Calculated properties

DFT (r2SCAN) run on SrRhSi (P213) finished: density = 5.36 g/cm³, energy above competing phases = 71 meV/atom, cohesive energy = 4.74 eV/atom, states at Fermi level = 0.80 per eV per atom
r2SCAN+rVV10 run on HgMo3Se6 (P-6m2) finished: density = 7.48 g/cm³, energy above competing phases = 7 meV/atom, cohesive energy = 4.17 eV/atom
DFT (r2SCAN) run on CuGePSe (No. 160) finished: density = 5.02 g/cm³, energy above competing phases = 24 meV/atom, cohesive energy = 3.62 eV/atom, states at Fermi level = 0.12 per eV per atom
DFT (r2SCAN) run on Sb(SO4)Cl (No. 11) finished: density = 3.47 g/cm³, cohesive energy = 3.89 eV/atom
DFT (r2SCAN) run on Na2Zn2O3 (No. 12) finished: density = 4.14 g/cm³, energy above competing phases = 23 meV/atom, cohesive energy = 3.51 eV/atom
r2SCAN+rVV10 run on NbOCl2 (Fddd) finished: density = 3.42 g/cm³, energy above competing phases = 16 meV/atom, cohesive energy = 5.17 eV/atom
r2SCAN+rVV10 run on Cs2KSc3Zr2S10 (No. 8) finished: density = 3.22 g/cm³, energy above competing phases = 8 meV/atom, cohesive energy = 5.21 eV/atom
r2SCAN+rVV10 run on LaOBr3 (Cmc21) finished: density = 4.44 g/cm³, energy above competing phases = 55 meV/atom, cohesive energy = 4.25 eV/atom
r2SCAN+rVV10 run on tellurium monoiodide (No. 12) finished: density = 5.25 g/cm³, energy above competing phases = 38 meV/atom, cohesive energy = 2.03 eV/atom; vs expt.: density = 5.56 g/cm³ (β, single crystal, X-ray density, X-ray diffraction)
r2SCAN+rVV10 run on TlSb2O3I (R3) finished: density = 5.85 g/cm³, energy above competing phases = 115 meV/atom, cohesive energy = 3.69 eV/atom
r2SCAN+rVV10 run on RbSnVO4 (P3) finished: density = 3.81 g/cm³, energy above competing phases = 68 meV/atom, cohesive energy = 5.15 eV/atom
r2SCAN+rVV10 run on KB5C (No. 62) finished: density = 2.51 g/cm³, energy above competing phases = 25 meV/atom, cohesive energy = 5.91 eV/atom
r2SCAN+D4 run on Ge5H2I2 (No. 164) finished: density = 4.68 g/cm³, energy above competing phases = 65 meV/atom
DFT (r2SCAN) run on K3AgCl4 (No. 25) finished: density = 2.67 g/cm³, energy above competing phases = 32 meV/atom, cohesive energy = 3.13 eV/atom
r2SCAN+rVV10 run on HgIO3 (P-1) finished: density = 7.00 g/cm³, energy above competing phases = 70 meV/atom, cohesive energy = 2.48 eV/atom
DFT (r2SCAN) run on Cu2Al (I4/mmm) finished: density = 6.93 g/cm³, energy above competing phases = 12 meV/atom, cohesive energy = 4.01 eV/atom, states at Fermi level = 0.22 per eV per atom